Pd<sub>2</sub>ScY [Fm-3m] / GGA-PBEsol / formation energy from the elements: -0.85 eV atom⁻¹